Calculated properties

Task: estimate the DFT (PBE) result for NaLiGa2Se4 in C2221, #20 (uniaxially strained by +0.5% along [010]).
Answer: mh* (harmonic average over directions) 1.211 m₀

Q: What does DFT (PBE) give for an ultrathin sheet of antimony(III) chloride (SbCl3)?
A: The E_vac − E_VBM is 7.27 eV.

Q: What does DFT (PBEsol) give for PtPdSe2S2 in P21/c, #14 ((001)-plane biaxial strain: +1.6%)?
A: The calculated smallest direct gap is 0.784 eV.

Task: estimate the DFT (r2SCAN) result for CoNi7Ge4Si4 in Pm, #6 ((010)-plane biaxial strain: +1%).
Answer: density of states within about 0.4 eV of the Fermi energy 0.289 states/eV per atom, strain-induced change in total energy 0.596 meV atom⁻¹ and mean biaxial stress (tension positive) 0.780 GPa